Calculated properties

Formula	Symmetry	System	Functional	Remark	Result
orthorhombic SrYAgSSe2	Cmcm	(110) slab, slab thickness = 7.8 Å	DFT-r2SCAN	-	IP 5.31 eV
orthorhombic PbO2	Pnnm	fluorine-for-oxygen substitution, substitution level 1/16	DFT-PBEsol	-	substitution energy E_sub -2.15 eV
tetragonal Hf2CrSi2	P4/mbm	(100) slab, slab thickness = 12.8 Å	DFT-PBEsol	-	work function Φ 3.88 eV
tetragonal Nb6WPd	I4/mmm	(100) slab, slab thickness = 6.9 Å	HSE12	doubtful: it includes the strain energy of another functional's geometry	E_surf 2.63 J/m2